Q: What does r²SCAN give for the vacancy-Al pair (Va_{O}–Al_{La}) in hexagonal La2O3 (charge state +2, on the O site with 6 La neighbors at 2.73 Å and the O site with 4 La neighbors at 2.37–2.45 Å)?
A: The Bader charge of O (one atom 1.5 Å from the defect's centre) is -1.39 e, the Bader charge of La (one atom 2.0 Å from the defect's centre) is 2.10 e, the Bader charge of La (one atom 2.3 Å from the defect's centre) is 2.10 e, the Bader charge of O (one atom 2.4 Å from the defect's centre) is -1.53 e, the Bader charge of La (one atom 2.9 Å from the defect's centre) is 2.06 e and the Bader charge of O (one atom 3.2 Å from the defect's centre) is -1.53 e.

Task: estimate the r2SCAN on r2SCAN+rVV10 geometries result for an O atom (in C3H9O4Si; bonded to 2 O) of the adsorbed product of the step O-SiHMe(OEt)* + O3 → O-SiH(OEt)(OOOMe)* (earlier: SiHMe(OEt)2 binds at O-H and loses OEt as EtOH) on α-cristobalite SiO2(101) surface with 4.9 single silanol groups per nm² (adsorbed at an areal density of 0.61/nm²) (remark: the product may have lower forms).
Answer: Bader charge of O (ground state) -0.07 e

Q: What does r²SCAN give for Si on Hf's site next to Y on Hf's site in HfSiO4 (I41/amd) (charge -1, atom: O with 2 Si at 1.63 to 1.72 Å and 1 Y at 2.25 Å, 1.7 Å from the defect)?
A: The Bader charge of O (ground state) is -1.60 e and the change in the Bader charge of O (from the perfect crystal) is -0.12 e.

Task: estimate the r²SCAN result for the Y-Y pair (Y_{Al}–Y_{Al}) in sapphire (Al2O3) (charge state 0).
Answer: Bader charge of O (one atom 1.2 Å from the defect's centre) -1.54 e, Bader charge of O (one atom 1.9 Å from the defect's centre) -1.61 e, Bader charge of O (one atom 2.1 Å from the defect's centre) -1.63 e, Bader charge of Al (one atom 2.4 Å from the defect's centre) 2.51 e, Bader charge of O (one atom 2.6 Å from the defect's centre) -1.60 e and Bader charge of O (mean over 3 atoms 2.9 Å from the defect's centre) -1.61 e

Q: What does r²SCAN give for an O atom (bonded to 1 Hf at 2.05 Å and 2 W at 2.07 to 2.14 Å; 0.1 Å from the defect's centre; 1.4 Å outside the electrode's outer plane that the polarization points away from) at an O vacancy (1.4 Å outside the electrode's outer plane that the polarization points away from) in a stack of W(001)/o-Hf0.5Zr0.5O2/W(001) capacitor with an excess of 6.0 O/nm² (remark: one small model of the interface; the stack has a lower, rebuilt form; atoms move off their sites; the defect has rebonded away from its first site)?
A: The Bader charge of O (ground state) is -1.29 e.

Task: estimate the r²SCAN result for the Ga-Ca pair (Ga_{i}–Ca_{Ga}) in β-Ga2O3 (+2 charge state, on two gallium sites, the first with 4 oxygen neighbors at 1.84–1.87 Å, the second with 6 at 1.94–2.07 Å).
Answer: Bader charge of O (one atom 3.4 Å from the defect's centre) -1.31 e, Bader charge of O (one atom 4.1 Å from the defect's centre) -1.33 e, Bader charge of Ga (one atom 4.2 Å from the defect's centre) 1.88 e and Bader charge of O (one atom 4.4 Å from the defect's centre) -1.33 e

Task: estimate the r²SCAN result for interstitial Ta in monoclinic HfO2 (P21/c) (charge +3, atom: O with 3 Hf at 2.18 to 2.24 Å, 1 Ta at 2.25 Å and 1 O at 2.62 Å, 2.3 Å from the defect) (remark: the ground state's spin is unsure).
Answer: Bader charge of O (ground state) -1.35 e and change in the Bader charge of O (from the perfect crystal) 0.00 e

Q: What does r2SCAN on r2SCAN+rVV10 geometries give for an O atom (in a molecule with no bond to the surface; bonded to C; accepting 2 H bonds from O) of intact adsorbed acetone on Si(100)(2×1) with 0.5 ML OH and 0.5 ML H paired on each dimer, with OH confined to one side of the row (adsorbed at an areal density of 0.85/nm²) (remark: the surface is metastable, as it has a lower form; at best metastable, as a reacted form is lower)?
A: The Bader charge of O (ground state) is -1.19 e.

Task: estimate the r2SCAN on r2SCAN+rVV10 geometries result for a surface O atom (bonded to W of the adsorbate; accepting an H bond from O; 1.6 Å above the adsorbate-free surface's top heavy atom) beside reacted WF6 (turned into F6OW (with O from the slab, on Al)) on AlN(10-10), with one OH on each top Al and one H on each top N (coverage 1.08 per nm²) (remark: the surface is metastable, as it has a lower form; other products may be lower).
Answer: Bader charge of O (ground state) -0.91 e and Bader charge of O (with the core hole, counting its charge) -0.56 e

Q: What does r2SCAN on r2SCAN+rVV10 geometries give for a surface O atom (bonded to H, and to Al of the adsorbate; accepting an H bond from O; 0.6 Å above the adsorbate-free surface's top heavy atom) beside reacted AlMe3 (split into C2H7AlO (with OH from the slab, with no bond to the surface) and CH3 (on Si)) on Si0.5Ge0.5(100) surface with OH bound to the Si atom and H to the Ge atom of each dimer, on alternating sides of the row (adsorbed at an areal density of 0.82/nm²) (remark: one random arrangement of the alloy; other products may be lower)?
A: The Bader charge of O (ground state) is -1.43 e and the Bader charge of O (with the core hole, counting its charge) is -0.86 e.

Q: What does r2SCAN on r2SCAN+rVV10 geometries give for a surface O atom (bonded to 3 Ru, and to Ti of the adsorbate; 0.4 Å above the adsorbate-free surface's top heavy atom) beside intact adsorbed TiBr4 on Ru(0001), with a quarter layer of O in hcp hollows (2×2) (coverage 0.99 per nm²) (remark: partly dissociated, with a bond stretched by over 18%; at best metastable, as a reacted form is lower; a bond of the surface opens)?
A: The Bader charge of O (ground state) is -1.02 e and the Bader charge of O (with the core hole, counting its charge) is -0.72 e.

Q: What does r²SCAN give for a Sc atom occupying a Ti lattice site (Sc_{Ti}) in rutile O2Ti (charge state -1)?
A: The Bader charge of O (mean over 6 atoms 2.1 Å from the defect's centre) is -1.19 e, the Bader charge of Ti (mean over 2 atoms 3.0 Å from the defect's centre) is 2.33 e, the Bader charge of O (mean over 4 atoms 3.5 Å from the defect's centre) is -1.18 e and the Bader charge of Ti (mean over 3 atoms 3.5 Å from the defect's centre) is 2.33 e.